Computed values

When Se-doped In2O3 (Ia-3, 9.5×10²⁰ cm⁻³, 2.08% of O sites substituted) (periodic charge-neutral doping, pristine r2SCAN lattice constants, SOC not included) is calculated with HSE06 on r2SCAN geometries (remark: not checked against measurements), the calculated mean position of the second-lowest impurity band in the band gap with respect to the valence band top is 0.86 eV, the calculated bottom of the second-lowest impurity band in the gap above the valence band edge is 0.84 eV, the calculated upper edge of the second-lowest dopant-induced band in the band gap above the valence-band maximum is 0.87 eV, the fraction of states filled in the second-lowest impurity band in the band gap is 100 %, the second-lowest in-gap impurity-band weight on Se is 33 % and the Se-neighbor fraction of the second-lowest IB in the gap is 8 %.